DFT results

crystal & space group & theory & remark & formation energy [eV/atom] \\
\hline
LaAsS2 & Cm, no. 8 & RPA@r²SCAN & doubtful: it includes the strain energy of another functional's geometry & -1.4 \\